Calculated properties

ScAlO3 in R3c, No. 161 by DFT-PBE => calculated largest energy gap near the Fermi level 4.724 eV, calculated HOMO-LUMO energy gap ΔE_HL 4.724 eV